Fe$_{4}$CuZn$_{4}$ [I4/mmm, No. 139] by DFT (r2SCAN) => average volume per atom 12.5 Å3/atom
Cd$_{2}$UOsO$_{8}$ [Cmmm, No. 65] by DFT (r2SCAN) => average volume per atom 13.4 Å3/atom
CuSbTeO6 [P-31c] by DFT (r2SCAN) => average volume per atom 12.2 Å3/atom
TaVF$_{6}$ [R$\bar{3}$m, No. 166] by r2SCAN+U => average volume per atom 16.4 Å3/atom
RbInTe [Cmcm, No. 63] by r2SCAN+rVV10 => average volume per atom 38.6 Å3/atom
LaMnCoC$_{2}$ [I$\bar{4}$m2, No. 119] by DFT (r2SCAN) => average volume per atom 12.6 Å3/atom
BaAg2P4 [Fddd] by DFT (r2SCAN) => average volume per atom 21.9 Å3/atom
La$_{4}$Ni$_{5}$Cu$_{2}$ [P2/m, No. 10] by DFT (r2SCAN) => average volume per atom 19.7 Å3/atom
MnNi$_{7}$ [Fm$\bar{3}$m, No. 225] by DFT (r2SCAN) => average volume per atom 10.8 Å3/atom
GdYCF$_{2}$ [P3m1, No. 156] by DFT (r2SCAN) => average volume per atom 15.1 Å3/atom
Ni$_{2}$InGa$_{2}$ [P$\bar{3}$m1, No. 164] by DFT (r2SCAN) => average volume per atom 15.1 Å3/atom
Y5CuW8O32 [C2] by DFT (r2SCAN) => average volume per atom 12.4 Å3/atom